When WFeRhPt (I-4m2) is calculated with r²SCAN, the C11 is 366 GPa, the C12 is 239 GPa, the C13 is 194 GPa, the C33 is 467 GPa, the C44 is 162 GPa and the C66 is 233 GPa. We ran r²SCAN on Ti4Ru5Zn (P4/mmm) and found that its plasma frequency ωp is 4.57 eV, its Fermi-surface rms average of vF is 5.16 ×10⁵ m/s, its resistivity–mean free path product (ρλ) is 13.6 ×10⁻¹⁶ Ω m², its minimum unscreened plasma frequency is 4.38 eV, its highest plasma frequency ωp in any direction is 4.66 eV and its best-axis ρλ is 13.5 ×10⁻¹⁶ Ω m².